crystal	symmetry	case	theory	mean surface energy [J/m²]	mean tensile surface stress averaged over directions [N/m]
SnGe₃(001) slab	P4̄m2, No. 115	Sn-terminated, with Ge beneath and, on the other side, Ge-terminated, with Ge and Ge beneath	r2SCAN	0.92	0.7
hexagonal palladium silicide(0001) slab	-	Pd₃Si₂-terminated, with Pd₃Si beneath and, on the other side, Pd₃Si-terminated, with Pd₃Si₂ beneath	r2SCAN	1.60	0.9